Simulation summary

We ran PET-MAD-S 1.6 (machine-learned potential) on orthorhombic KSn3P3 (space group Pnma, No. 62) (uniaxial strain ∥ [010]: -3.6%, transverse dimensions constant) and found that its energy relative to the unstrained structure is 10.94 meV/atom and its tension-positive uniaxial stress is -3.435 GPa.
When orthorhombic ordered In0.6Ga0.4P0.6As0.4 (space group Imm2, No. 44) (ε_biax = -0.5% in the (001) plane) is calculated with GGA-PBEsol, the energy relative to the unstrained structure is 0.402 meV/atom and the average in-plane normal stress (+ tensile, − compressive) is -0.490 GPa.
We ran PET-MAD-S 1.6 (machine-learned potential) on Fe2P-type palladium silicide (uniaxial strain ∥ [1-100]: +2.4%, transverse dimensions constant) and found that its energy relative to the unstrained structure is 5.617 meV/atom and its tension-positive uniaxial stress is 5.160 GPa.
We ran PET-MAD-S 1.6 (machine-learned potential) on trigonal Ag2CuAl (space group P3m1, No. 156) (under uniaxial strain of -1.6% in the [11-20] direction) and found that its energy relative to the unstrained structure is 1.352 meV/atom and its tension-positive uniaxial stress is -1.855 GPa.
We ran EAM (force field) on WFe (space group Cmmm) (+2% uniaxial strain along [001]) and found that its energy relative to the unstrained structure is 4.587 meV/atom and its tension-positive uniaxial stress is 5.337 GPa.
We ran PET-OMat-S (machine-learned potential) on cubic GdRu2 (space group Fd-3m, No. 227) ((001) in-plane biaxial strain of +2.4%, no out-of-plane cell relaxation) and found that its energy relative to the unstrained structure is 19.59 meV/atom and its average in-plane normal stress (+ tensile, − compressive) is 6.856 GPa.
We ran GGA-PBE on Sc3InN4 (space group Pmmm) (+3% shear strain between [100] and [010]) and found that its energy relative to the unstrained structure is 4.948 meV/atom and its τ_shear is 4.434 GPa.
When monoclinic ordered W0.125Mo0.875 (space group P2/m, No. 10) (ε_biax = +1.6% in the (100) plane) is calculated with EAM (force field), the energy relative to the unstrained structure is 11.17 meV/atom and the average in-plane normal stress (+ tensile, − compressive) is 7.045 GPa.
We ran GGA-PBEsol on w-boron nitride (space group P63mc, No. 186) ((11-20) in-plane biaxial strain of +2%, no out-of-plane cell relaxation) and found that its energy relative to the unstrained structure is 14.51 meV/atom and its average in-plane normal stress (+ tensile, − compressive) is 19.47 GPa.
We ran PET-MAD-S 1.6 (machine-learned potential) on orthorhombic ordered TaAs0.5P0.5 (space group Imm2, No. 44) (under uniaxial strain of +1.5% in the [100] direction) and found that its energy relative to the unstrained structure is 2.859 meV/atom and its tension-positive uniaxial stress is 3.709 GPa.
When orthorhombic sodium hydroxide (ε_biax = +4.5% in the (001) plane) is calculated with PET-OMat-S (machine-learned potential), the energy relative to the unstrained structure is 7.097 meV/atom and the average in-plane normal stress (+ tensile, − compressive) is 1.997 GPa.
When monoclinic ordered Ge0.5Si2.5N4 (space group Pm, No. 6) (under uniaxial strain of -1.5% in the [010] direction) is calculated with PET-OMAD-S (machine-learned potential), the energy relative to the unstrained structure is 3.484 meV/atom and the tension-positive uniaxial stress is -6.848 GPa.
We ran GFN1-xTB (tight binding) on In2PAs (space group Cm) (+1.6% biaxial strain in the (001) plane) and found that its energy relative to the unstrained structure is 4.178 meV/atom and its average in-plane normal stress (+ tensile, − compressive) is 1.535 GPa.
When PrOCl (space group P4/nmm) (-1.5% biaxial strain in the (001) plane) is calculated with SevenNet-0 (machine-learned potential), the energy relative to the unstrained structure is 3.178 meV/atom and the average in-plane normal stress (+ tensile, − compressive) is -1.771 GPa.
When HfZr2TiO8 (space group Cm) (+0.75% uniaxial strain along [100]) is calculated with PET-OMat-S+D3(BJ) (machine-learned potential), the energy relative to the unstrained structure is 0.225 meV/atom and the tension-positive uniaxial stress is 0.743 GPa.
We ran GGA-PBE on trigonal ordered AlTe0.25Se0.25S0.5 (space group P3m1, No. 156) (ε_biax = +0.5% in the (0001) plane) (remark: doubtful: it includes the strain energy of another functional's geometry) and found that its energy relative to the unstrained structure is -1.768 meV/atom.
When a two-dimensional crystal of LuTaS2Se2 (isotropic in-plane strain of -0.5%) is calculated with SevenNet-0 (machine-learned potential), the energy relative to the unstrained structure is 0.370 meV/atom and the average in-plane stress (tensile positive) is -0.304 N/m.
When a two-dimensional crystal of MoS2 (molybdenum disulfide) (+3% uniaxial strain along the shortest lattice vector) is calculated with non-SCC DFTB+LJ (tight binding), the energy relative to the unstrained structure is 11.92 meV/atom and the uniaxial stress (tension positive) is 4.037 N/m.
When trigonal ordered Cd0.25Zn0.75O (space group P3m1, No. 156) (ε_biax = -0.75% in the (0001) plane) is calculated with MACE-MPA-0 (machine-learned potential), the energy relative to the unstrained structure is 0.786 meV/atom and the average in-plane normal stress (+ tensile, − compressive) is -1.266 GPa.
When orthorhombic ordered SnS1.5Se0.5 (space group Pmc21, No. 26) (under uniaxial strain of -2% in the [010] direction) is calculated with SevenNet-0+D3(BJ) (machine-learned potential), the energy relative to the unstrained structure is 2.448 meV/atom and the tension-positive uniaxial stress is -1.638 GPa.
When orthorhombic GaAl2N3 (space group Cmc21, No. 36) ((001) in-plane biaxial strain of -2.4%, no out-of-plane cell relaxation) is calculated with GGA-PBEsol, the energy relative to the unstrained structure is 20.38 meV/atom and the average in-plane normal stress (+ tensile, − compressive) is -13.28 GPa.
We ran PET-OMat-S (machine-learned potential) on monoclinic Mo2CoS4 (space group C2/m, No. 12) (ε_biax = -1% in the (010) plane) and found that its energy relative to the unstrained structure is 2.156 meV/atom and its average in-plane normal stress (+ tensile, − compressive) is -2.283 GPa.
When Cd2Zn2S3Se (space group P3m1) (+3% biaxial strain in the (0001) plane) is calculated with Stillinger-Weber (force field), the energy relative to the unstrained structure is 18.29 meV/atom and the average in-plane normal stress (+ tensile, − compressive) is 4.126 GPa.
We ran GGA-PBE on orthorhombic Au2CuSn3 (space group Cmc21, No. 36) (ε_biax = -1% in the (001) plane) (remark: doubtful) and found that its energy relative to the unstrained structure is 2.160 meV/atom.
When W3Re (space group Immm) (+1.6% uniaxial strain along [010], other dimensions held) is calculated with PET-OMat-S (machine-learned potential), the energy relative to the unstrained structure is 6.111 meV/atom and the tension-positive uniaxial stress is 7.520 GPa.
When monoclinic Cd3Se3O10 (space group P21, No. 4) (ε_biax = -1.5% in the (010) plane) is calculated with PET-MAD-S 1.6 (machine-learned potential), the energy relative to the unstrained structure is 1.880 meV/atom and the average in-plane normal stress (+ tensile, − compressive) is -1.431 GPa.
When rhombohedral ordered In0.75Al0.25P (space group R3m, No. 160) (ε_biax = +1% in the (0001) plane) is calculated with PET-OMAD-S (machine-learned potential), the energy relative to the unstrained structure is 2.081 meV/atom and the average in-plane normal stress (+ tensile, − compressive) is 1.373 GPa.
When orthorhombic AuAg9In2 (space group Cmmm, No. 65) ((001) in-plane biaxial strain of +2.4%, no out-of-plane cell relaxation) is calculated with GGA-PBE (remark: doubtful), the energy relative to the unstrained structure is 10.93 meV/atom.
We ran GGA-PBE on monoclinic ordered Sn0.5GeSi1.5N4 (space group Pm, No. 6) (uniaxial strain ∥ [010]: +2%, transverse dimensions constant) and found that its energy relative to the unstrained structure is 5.566 meV/atom and its tension-positive uniaxial stress is 7.419 GPa.
We ran r²SCAN on a two-dimensional crystal of Sb2SeTe2 (uniaxial strain of +1.5% parallel to the shortest primitive vector, no Poisson relaxation) and found that its energy relative to the unstrained structure is 1.367 meV/atom and its uniaxial stress (tension positive) is 0.983 N/m.
We ran r²SCAN on cubic CsHgBr3 (space group Pm-3m, No. 221) (under uniaxial strain of -1% in the [111] direction) and found that its energy relative to the unstrained structure is 0.291 meV/atom and its tension-positive uniaxial stress is -0.250 GPa.
When hcp titanium (ε_biax = -1.6% in the (10-10) plane) is calculated with MEAM (force field), the energy relative to the unstrained structure is 5.315 meV/atom and the average in-plane normal stress (+ tensile, − compressive) is -3.077 GPa.